Simulation summary

| Crystal | Symmetry | Theory | Static εr |
|---|---|---|---|
| ordered In0.5Sc0.5N | No. 156 | DFT-PBEsol | 13.0 |